First-principles data

## Ta3SnH2 [P42/mmc, tetragonal], element: H
PBEsol, harmonic results
single-axis r.m.s. vibration amplitude of hydrogen at 298 K calculated with the PBEsol functional: 0.125 Å